Computed values

Cs2PtTe2 (Immm) | r2SCAN+rVV10 | magnetic moment per atom 0.0 μB per atom
Mn3FeN (Pm-3m, #221) | r2SCAN | magnetic moment per atom 0.0 μB per atom
SrEuS2 (P4/mmm) | r2SCAN+rVV10 (remark: the magnetic order is undecided) | magnetic moment per atom 1.8 μB per atom
CrMoCl6 (P-31m, #162) | PBE | magnetic moment per atom 0.0 μB per atom